[LDA] rhombohedral ordered CdSe0.2Te0.8 in #160, (010) surface plane, 6.8 Å thick film: conduction band minimum below the vacuum level = 4.12 eV
[PBEsol] monoclinic Ag3Cr3SeS2Te3 in #8 (remark: doubtful: it includes the strain energy of another functional's geometry): formation energy referenced to the R3m phases of AgCrSeTe and AgCrSTe = -2.712 meV per atom
[optB88-vdW] rhombohedral SnSb2Te4 in #166, free-standing 2D crystal, 2-layer-thick film: conduction band minimum below the vacuum level = 4.52 eV
[r2SCAN+D3(BJ)] 1T-TaS2 in #164, free-standing 2D crystal, 5-layer-thick film: density of states N(E) averaged over approximately E_F ± 0.2 eV = 0.515 states/eV per atom
[PBEsol+D3] monoclinic ZnSiO3 in #12, Va(Zn)^0 center, cell size N_atoms = 30 (remark: doubtful: the moment doesn't fit the electron count, so bands are partly filled on this k-mesh): total magnetic moment per cell = 1.849 Bohr magnetons, largest on-site spin moment = 0.347 Bohr magnetons
[PBEsol] orthorhombic RhCo4 in #71: density of states N(E) averaged over approximately E_F ± 0.4 eV = 1.295 states/eV per atom, spin polarisation near the Fermi level = -36.95 %, largest on-site spin moment = 1.684 Bohr magnetons
[PBEsol] tetragonal HfTaNb2C4 in #123, Ti(Ta) center, 1/4 substitution (remark: doubtful): density of states N(E) averaged over approximately E_F ± 0.4 eV = 0.310 states/eV per atom
[PET-OMat-S+D3(BJ) (machine-learned potential)] trigonal LuY2Ni3Sb3 in #156: formation energy per atom = -0.94 eV/atom